First-principles data

With B3LYP-D4/C-PCM with no outer waters, we obtain for [Si(C3H2O4)2(OH)(H2O)]- in aqueous media (octahedral, singlet, ligand bound by 4 carboxyl O; ligand, in any protonation state: malonate) a min. Si–O bond length (ligand carboxyl O) of 1.768 angstrom, a longest Si–O coordination bond length to a carboxyl donor atom of 1.791 angstrom, a Si–OH bond length of 1.690 angstrom and a distance between silicon and the coordinated water oxygen of 1.945 angstrom.